Simulation summary

Compound  Case  Method  Remark  Result
gaseous Hf(NiPr2)(OMe)3  name: (diisopropylamido)trimethoxohafnium  PBE0-D3(BJ)//ωB97X-D3(BJ)  not checked against measurements; the ion is at best metastable  EA_adiab -0.61 eV; anion vertical detachment energy 0.48 eV
gaseous Cu(nacnac)(CNMe)  name: (N,N'-dimethyl-2,4-pentanediiminato)(methyl isocyanide)copper  PBE0-D3(BJ)//ωB97X-D3(BJ)  not checked against measurements; the ion is at best metastable; a dipole-bound anion wouldn't show in this basis  EA_adiab -0.08 eV
gaseous CoCp(PF3)  name: (cyclopentadienyl)(trifluorophosphine)cobalt  B2GP-PLYP-D3(BJ)//ωB97X-D3(BJ)  not checked against measurements; spin-contaminated  EA_adiab 0.69 eV; anion vertical detachment energy 1.45 eV
gaseous Cu(Me-amd)2  name: bis(N,N'-dimethylacetamidinato)copper  ωB97M-V//ωB97X-D3(BJ)  not checked against measurements; the double hybrid and the other functionals disagree  AEA (anion rearranges) 1.89 eV
gaseous Nb(O)Et2  name: diethyloxoniobium  ωB97M-V//ωB97X-D3(BJ)  not checked against measurements; a ground state's spin is unsure  AEA (anion rearranges) 0.69 eV
gaseous ZrCl2(NiPr2)  name: dichloro(diisopropylamido)zirconium  ωB97M-V//ωB97X-D3(BJ)  not checked against measurements  EA_adiab 0.82 eV
gaseous Nb(iPr)Cl3  name: trichloro(isopropyl)niobium  ωB97M-V//ωB97X-D3(BJ)  not checked against measurements  EA_adiab 2.10 eV
gaseous Fe(acac)3  name: tris(acetylacetonato)iron  PBE0-D3(BJ)//ωB97X-D3(BJ)  -  EA_adiab 1.76 eV
gaseous Ge(Me-amd)2  name: bis(N,N'-dimethylacetamidinato)germanium  r2SCAN-D4//ωB97X-D3(BJ)  not checked against measurements; the ion is at best metastable  AEA (anion rearranges) -0.66 eV; vertical electron detachment energy of the rearranged anion 0.51 eV
gaseous Y(OAc)2  name: bis(acetato)yttrium  ωB97M-V//ωB97X-D3(BJ)  not checked against measurements  EA_adiab 0.42 eV
gaseous CoH(iPr-amd)  name: (N,N'-diisopropylacetamidinato)hydridocobalt  B2GP-PLYP-D3(BJ)//ωB97X-D3(BJ)  not checked against measurements; spin-contaminated  EA_adiab 0.73 eV; anion vertical detachment energy 1.06 eV
gaseous MgCp(NEt2)  name: (cyclopentadienyl)(diethylamido)magnesium  ωB97M-V//ωB97X-D3(BJ)  not checked against measurements; the ion is at best metastable  EA_adiab -0.23 eV; anion vertical detachment energy 0.61 eV
gaseous YCl3(NCMe)  name: (acetonitrile)trichloroyttrium  B2GP-PLYP-D3(BJ)//ωB97X-D3(BJ)  not checked against measurements  AEA (anion rearranges) 1.40 eV; vertical electron detachment energy of the rearranged anion 3.35 eV
gaseous WCl4(NCMe)  name: (acetonitrile)tetrachlorotungsten  ωB97M-V//ωB97X-D3(BJ)  not checked against measurements  AEA (anion rearranges) 2.18 eV
gaseous MgCp(NH3)  name: ammine(cyclopentadienyl)magnesium  ωB97M-V//ωB97X-D3(BJ)  not checked against measurements  AEA (anion consists of loosely bound fragments) 0.89 eV
gaseous Fe(cod)  name: (1,5-cyclooctadiene)iron  r2SCAN-D4//ωB97X-D3(BJ)  not checked against measurements; a ground state's spin is unsure; more diffuse functions might bind the anion more  EA_adiab 0.23 eV; anion vertical detachment energy 0.33 eV